indium gallium arsenide InGa2As3 in P3m1 by r2SCAN+rVV10 => volume 24.4 Å³/atom
Fe-Co-Ni compound Fe3CoNi8 in Pmmm by DFT-PBEsol => volume 10.6 Å³/atom
La-Sn-Pb compound LaSnPb2 in P4/mmm by PET-MAD-S 1.6 (machine-learned potential) => volume 29.2 Å³/atom
Na-Bi compound Na3Bi2 in C2/c, -1.2% axial strain in the [100] direction by DFT (LDA) => volume 28.2 Å³/atom